Simulation summary

Zn3Sn2SiO9 (C2)
functional: PBEsol+D3
remark: doubtful: it includes the strain energy of another functional's geometry
energy of mixing from ZnSiO3 and ZnSnO3 in the Amm2 structure: -3.814 meV/atom